Simulation summary

We ran DFT-r2SCAN on an O atom (bonded to 3 In; to 4 In without the defect; 2.37 Å from the defect) at an O vacancy holding two H (charge +2; as one H on metal and a hydroxyl; the missing O was bonded to 3 In and 1 Ga; nearest metals Ga at 1.9 Å, In at 2.3 Å, In at 2.4 Å, In at 2.6 Å and In at 3.5 Å) in amorphous InGaZnO4 of low density (5.53 g/cm³) (remark: not checked against measurements; a learned potential made the glass; includes a lasting rearrangement of the glass; without the cell's charged background, about 0.2 eV higher per unit of positive charge; with the core hole its sign may differ) and found that its initial-state O 1s binding-energy shift (relative to its element's mean in the defect-free film) is 0.01 eV and its initial-state O 1s binding-energy shift (relative to the same atom without the defect) is 0.17 eV.